| crystal | system | functional | QTAIM (Bader) charge of the reacting H atom at the transition state [e] | QTAIM (Bader) charge of the reacting Zn atom at the transition state [e] | QTAIM (Bader) charge of the reacting C atom at the transition state [e] |
|---|---|---|---|---|---|
| hydroxylated wurtzite ZnO(10-10) with 3.0 terminal OH, 3.0 bridging OH and 3.0 H2O per nm² | reaction O-H* + ZnEt2 → O-ZnEt* + C2H6 (first ligand exchange), 1.34 nm² cell | r2SCAN+rVV10 | 0.43 | 0.99 | -0.36 |